Calculated properties

* Y4N3S (space group R-3m), neutral N vacancy: DFT (r2SCAN) change in net magnetic moment per vacancy 0.00 Bohr magnetons
* CeTi4N6 (space group Cmcm), neutral N vacancy: DFT (r2SCAN) change in net magnetic moment per vacancy 0.00 Bohr magnetons
* ordered Cd₀.₂Zn₀.₈Se (space group I-4m2, #119), neutral Se vacancy (V_Se): DFT (r2SCAN) change in net magnetic moment per vacancy 0.00 Bohr magnetons
* NiTeO4 (space group P21/c), neutral Ni vacancy: DFT (r2SCAN) change in net magnetic moment per vacancy 3.59 Bohr magnetons
* K4Fe2O5 (space group P21/c), neutral O vacancy: r2SCAN+U change in net magnetic moment per vacancy 0.00 Bohr magnetons
* Mg2SnSe4 (space group Pnma), neutral Se vacancy: DFT (r2SCAN) change in net magnetic moment per vacancy 0.00 Bohr magnetons
* HgIn₄Te₂Se (space group P2/m, #10), neutral Se vacancy (V_Se): r2SCAN+rVV10 change in net magnetic moment per vacancy 0.00 Bohr magnetons
* Cu₂GeTe₂S (space group Cc, #9), neutral S vacancy (V_S): r2SCAN+rVV10 change in net magnetic moment per vacancy 0.00 Bohr magnetons
* LaPd₂In₂ (space group P2₁/m, #11), neutral In vacancy (V_In): DFT (r2SCAN) change in net magnetic moment per vacancy 0.00 Bohr magnetons
* NaPt₄S₈ (space group R-3m, #166), neutral Pt vacancy (V_Pt): DFT (r2SCAN) change in net magnetic moment per vacancy 0.00 Bohr magnetons
* dirubidium tetrathiomolybdate (Rb₂MoS₄) (space group Pnma, #62), neutral S vacancy (V_S): DFT (r2SCAN) change in net magnetic moment per vacancy 0.00 Bohr magnetons
* CdZn3S4 (space group P-43m), neutral S vacancy: hybrid DFT (HSE06) change in net magnetic moment per vacancy 0.00 Bohr magnetons
* wolframite-type scandium orthotantalate, neutral Sc vacancy (V_Sc): DFT (r2SCAN) change in net magnetic moment per vacancy 1 Bohr magnetons
* K₄Zr₅O₁₂ (space group P-3m1, #164), neutral O vacancy (V_O): DFT (r2SCAN) change in net magnetic moment per vacancy 0.00 Bohr magnetons
* Cu₂TiTe₃ (space group C2/m, #12), neutral Cu vacancy (V_Cu): DFT (r2SCAN) change in net magnetic moment per vacancy 0.00 Bohr magnetons
* Sr₂InReO₆ (space group P2₁/c, #14), neutral O vacancy (V_O): DFT (r2SCAN) change in net magnetic moment per vacancy 0.00 Bohr magnetons
* LiSiF₅ (space group C2/c, #15), neutral Si vacancy (V_Si): r2SCAN+rVV10 change in net magnetic moment per vacancy 0.00 Bohr magnetons
* TiPtSi (space group Pnma), neutral Pt vacancy: DFT (r2SCAN) change in net magnetic moment per vacancy 0.00 Bohr magnetons
* Cu₂CdSnTe₃Se (space group Cm, #8), neutral Se vacancy (V_Se): DFT (r2SCAN) change in net magnetic moment per vacancy 0.00 Bohr magnetons
* HfZr₂N₄ (space group I-42d, #122), neutral N vacancy (V_N): DFT (r2SCAN) change in net magnetic moment per vacancy 0.00 Bohr magnetons
* Hf3SiO8 (space group P-43m), neutral Si vacancy: DFT (r2SCAN) change in net magnetic moment per vacancy 0.00 Bohr magnetons
* GaAl₂N₃ (space group Cmc2₁, #36), neutral N vacancy (V_N): DFT (r2SCAN) change in net magnetic moment per vacancy 1 Bohr magnetons
* Be2PN3 (space group Cmc21), neutral Be vacancy: DFT (r2SCAN) change in net magnetic moment per vacancy 2 Bohr magnetons
* Pd₄Cu₃Ga₂ (space group I4/mmm, #139), neutral Ga vacancy (V_Ga): DFT (r2SCAN) change in net magnetic moment per vacancy 0.00 Bohr magnetons
* AgZnGaS₃ (space group Cm, #8), neutral Ag vacancy (V_Ag): DFT (r2SCAN) change in net magnetic moment per vacancy 0.00 Bohr magnetons
* Ca₆TaO₈ (space group Fm-3m, #225), neutral O vacancy (V_O): DFT (r2SCAN) change in net magnetic moment per vacancy 1.67 Bohr magnetons
* Tb₂Ir₂Be (space group C2/c, #15), neutral Tb vacancy (V_Tb): DFT (r2SCAN) (remark: 4f moments left out) change in net magnetic moment per vacancy 0.00 Bohr magnetons
* Cs2CaBr4 (space group I4/mmm), neutral Ca vacancy: r2SCAN+rVV10 change in net magnetic moment per vacancy 0.00 Bohr magnetons
* VMo2O6 (space group P42/mnm), neutral V vacancy: DFT (r2SCAN) change in net magnetic moment per vacancy 4.18 Bohr magnetons
* LaPd2Cu (space group I4/mmm), neutral Cu vacancy: DFT (r2SCAN) change in net magnetic moment per vacancy 0.00 Bohr magnetons
* Zr3NbC4 (space group C2/m), neutral C vacancy: DFT-PBEsol change in net magnetic moment per vacancy 0.00 Bohr magnetons
* Lu₂WO₆ (space group P2/c, #13), neutral W vacancy (V_W): DFT (r2SCAN) change in net magnetic moment per vacancy 0.00 Bohr magnetons